DFT results

[r2SCAN+rVV10] W_3 cluster on α-cristobalite SiO₂(101) (4.9 Si-H/nm²), lowest-energy 2D structure, lying flat: shortest W-W distance within the cluster = 2.26 Å, shortest distance to a surface H atom = 2.04 Å, net Bader charge on the cluster = 0.13 e, net Hirshfeld spin moment on the cluster = 0.1 μB, adhesion energy against the free cluster frozen in this shape (positive if bound) = 0.94 eV